Calculated properties

DFT-r2SCAN predicts that TaAu3 (Pmmn) has a cell volume per atom of 17 Å³ per atom.
DFT-HSE06 predicts that ZnPbBi2 (I-42d) (on the lattice of ZnSnBi2) has a density of electronic states g(E) within roughly 0.2 eV on either side of the Fermi level of 0.092 states/eV per atom.
DFT-r2SCAN predicts that Ag4S5O (C2) has a cell volume per atom of 20 Å³ per atom.
DFT-PBEsol predicts that Ga4GeBi2Se (I-42m) has a lowest Γ-point phonon frequency excluding acoustic modes (imaginary reported as negative) of 39.97 cm^-1.